Calculated properties

Task: estimate the RPBE//r2SCAN+rVV10 result for the ligand transfer Cl* + Htfac → tfac* + HCl (tfac = trifluoroacetylacetonate), which hands tfac to a top Mg atom (originally bonded to 5 Cl) on MgCl2 (10-14) (1.56 nm² surface cell) (remark: not checked against measurements; includes a rearrangement after desorption).
Answer: product desorption energy -0.24 eV

Task: estimate the rev-vdW-DF2 result for an ordered monolayer of the thiol C11H24S (R-SH → RS* + ½ H2, R = undecyl) on bare Al(111) surface (Γ = 4.84 molecules nm⁻², 1/cell) (remark: this kind of calculation missed its lab check).
Answer: monolayer thickness (top atom of the uncoated surface to top atom of the molecules, excluding H) 13.7 Å

Task: estimate the r2SCAN+rVV10 result for the band of the umbrella of CH3 bonded to N (mixed with the antisymmetric deformation of CH3 bonded to N; 3 modes per cell) at the reacting site before the step NMe2* + H* → HNMe2 (earlier: HNMe2 dissociates at a bond to H) on clean Ir(111) surface (cell area 1.0 nm²) (remark: such values missed their lab check in r2SCAN+rVV10).
Answer: intensity-weighted mean harmonic frequency 1436 1/cm and harmonic wavenumber after deuteration (H → D) 1100 1/cm

Task: estimate the HISS result for a Si vacancy near the interface of ZrO2/SiO2 on (001)-oriented Si (on the Si side, 7.2 Å from interface 1 (SiO2 on the top (001) face of Si), site with 4 Si nearest neighbors) (remark: one site in one model; the defect moves or rebonds away from this site; not converged with the cell's size; the same calculation in HSE06 missed its lab check).
Answer: ε(-1/-2) − E_VBM, Si 1.33 eV

Q: What does r2SCAN+rVV10 give for an aniline adsorbate on the otherwise clean InAs(110) surface (0.64 intact molecules per nm²)?
A: The Bader net charge on the adsorbed molecule or its fragments is 0.07 e and the vacuum-level change caused by the adsorbate is -0.64 eV.

Task: estimate the binary-encounter-Bethe (BEB) theory on Hartree-Fock orbitals with an ωB97M-V threshold result for gaseous InMe3(NCMe) (name: (acetonitrile)trimethylindium) (remark: this method missed its lab check).
Answer: total electron ionization (EI) cross-section maximum 20.1 Å²

Task: estimate the harmonic transition-state theory on rev-vdW-DF2 result for the reaction SiH2Cl2* → SiH2Cl* + Cl* on Si-terminated C54-TiSi2(111) precovered with 5.9 I per nm² (1.36 nm² cell) (remark: this method missed its lab check on clean surfaces' barriers; the layer has a lower arrangement that the search missed; the surface itself rearranges; counts from the reactant's rearranged layer; the saddle is mainly another motion than the bond's breaking).
Answer: base-10 logarithm of the reaction probability per incident gas molecule at 300 °C, if not blocked by the layer -12.3

Task: estimate the optB88-vdW//rev-vdW-DF2 result for the reaction Ru(C2H5)Cp(CO)2* → RuCp(CO)2* + C2H5* on Ru(10-15) precovered with 8.9 CO per nm² (surface cell area 1.69 nm²) (remark: the same calculation in rev-vdW-DF2 missed its lab check on clean surfaces' barriers; the barrier may be far too high, as the path may not begin at the reactant's lowest pose; any barrier to entering the layer is left out).
Answer: saddle-point energy with respect to the gaseous reactant -1.20 eV